DFT results

crystal & symmetry & case & functional & remark & surface energy σ [J m-2] \\
\hline
Nb$_2$IrPd(110) & No. 123 & slab thickness = 6.0 Å & DFT-PBEsol & - & 2.6 \\
RhPdZnGa & P4mm & (110) surface, 10.7 Å film & DFT (LDA) & doubtful: it includes the strain energy of another functional's geometry & 1.6 \\
Hf3ZrPd2 & P4mm & (110) surface, 9.3 Å film & rev-vdW-DF2 & doubtful: it includes the strain energy of another functional's geometry & 2.0 \\
L12 ZrPt$_3$(111) & No. 221 & slab thickness = 6.9 Å & DFT (r2SCAN) & - & 1.9 \\
α-AgVO3 & C2/c & (001) surface, 5.3 Å film & DFT (r2SCAN) & - & 0.5 \\
HfZrMoZn & P4mm & (110) surface, 4.8 Å film & r2SCAN-L & doubtful: it includes the strain energy of another functional's geometry & 1.8 \\
ordered Hg$_{0.4}$Zn$_{0.6}$Se(100) & No. 44 & slab thickness = 8.2 Å & DFT-PBEsol & - & 0.3 \\
Nb$_5$Al(010) & No. 65 & slab thickness = 13.6 Å & r2SCAN+SOC & doubtful: it includes the strain energy of another functional's geometry & 2.5 \\